Calculated properties

Crystal & Symmetry & Case & Method & Remark & Isotropic component of the germanium-73 hyperfine tensor [MHz] & ⁷³Ge axial hyperfine parameter b (defined by A∥ = a + 2b) [MHz] \\
\hline
diamond-cubic Ge & Fd-3m & complex of a single vacancy and a H interstitial defect, at the measured lattice, charge 0, spin 1/2, about Cs symmetry, nucleus: Ge with 4 Ge at 2.44 to 2.49 Å, 5.89 Å from the atom with the most spin, mean of 2 alike & HSE06 & probably depends on the cell's size; sensitive to the k-mesh; rough, as it's sensitive to the k-mesh; the isotropic part lacks core polarization & -9.18 & -2.13 \\
wurtzite AlN & P63mc & Ge on Al's site next to Ge on Al's site, charge -1, spin 1/2, about Cs symmetry, nucleus: Ge with 4 N at 1.88 to 2.01 Å, part of the defect and with the most spin & DD-PBE0 on HSE06 geometries & this charge is never the stable one; the isotropic part lacks core polarization & -616 & -8.96 \\
tetragonal GeO2 & - & Y-for-Ge substitution, charge +1, spin 1, about C2v symmetry, nucleus: Ge with 6 O at 1.79 to 1.94 Å, 1.94 Å from the atom with the most spin, mean of 2 alike & r²SCAN on HSE06 geometries & the isotropic part lacks core polarization & 4.04 & 0.11 \\
zinc-blende SiGe & - & Nb-for-Si substitution, an ordered alloy, charge 0, spin 1/2, about D2d symmetry, nucleus: Ge with 3 Si at 2.39 to 2.40 Å and 1 Nb at 2.54 Å, 2.54 Å from the atom with the most spin, mean of 4 alike & r²SCAN on HSE06 geometries & the isotropic part lacks core polarization & 12.6 & 0.70 \\